First-principles data

formula, space group, case, theory, result
NbS, P3m1, "Y substituting for Nb, 1 in 18", GFN1-xTB (tight binding), density of states within about 0.4 eV of the Fermi level 1.648 states/eV per atom
Ta2FeB2, No. 127, "neutral Ta on the Fe site, vs. pure elements, 30 atoms/cell", PBEsol, formation energy 0.81 eV
Zn2YIn3Ge2N8, No. 5, -, TPSSh, calculated band gap 1.44 eV
NbRh, No. 51, "Cd-for-Rh substitution (site 2 of 2), 16.7% Cd doping", LDA, density of states within about 0.4 eV of the Fermi level 0.814 states/eV per atom